Simulation summary

ordered Ba0.75Sr0.25O [Cmmm] | hybrid DFT (HSE06) | heat of formation -2.59 eV/atom
CaAlSi [I41md] | r2SCAN+SOC | heat of formation -0.43 eV/atom
PdSi2 [I4/mcm] | DFT (r2SCAN) | heat of formation -0.01 eV/atom
Br5FrNa4 [Immm] | hybrid DFT (HSE06) | heat of formation -1.70 eV/atom